DFT results

Crystal  Symmetry  System  Method  Result
bixbyite indium(III) oxide  Ia-3  B replacing In (B(In)), 24d Wyckoff site with 6 oxygen neighbors, average site–O distance 2.19 Å  r2SCAN  nearest-neighbour distance dNN of B (neighbour: O), charge +4 1.39 Å; displacement of B from the lattice site in charge state +4 1.02 Å; nearest-neighbour distance dNN of B (neighbour: O), charge +3 1.43 Å; displacement of B from the lattice site in charge state +3 0.86 Å; nearest-neighbour distance dNN of B (neighbour: O), charge +2 1.45 Å; displacement of B from the lattice site in charge state +2 0.81 Å
o-hafnia  Pca2_1  B replacing Hf (B(Hf))  DD-RSH-CAM  nearest-neighbour distance dNN of B (neighbour: O), charge -1 1.36 Å; displacement of B from the lattice site in charge state -1 1.25 Å
alpha-quartz GeO2  P3121  B on Ge's site  HSE06  nearest-neighbour distance dNN of B (neighbour: O), charge +1 1.34 Å; displacement of B from the lattice site in charge state +1 0.47 Å; nearest-neighbour distance dNN of B (neighbour: O), charge 0 1.36 Å; displacement of B from the lattice site in charge state 0 0.66 Å; nearest-neighbour distance dNN of B (neighbour: O), charge -1 1.47 Å; displacement of B from the lattice site in charge state -1 0.06 Å
tetragonal rutile stannic oxide  -  B replacing Sn (B(Sn))  r2SCAN  nearest-neighbour distance dNN of B (neighbour: O), charge +3 1.42 Å; displacement of B from the lattice site in charge state +3 0.92 Å; nearest-neighbour distance dNN of B (neighbour: O), charge +2 1.47 Å; displacement of B from the lattice site in charge state +2 0.80 Å; nearest-neighbour distance dNN of B (neighbour: O), charge 0 1.40 Å; displacement of B from the lattice site in charge state 0 1.15 Å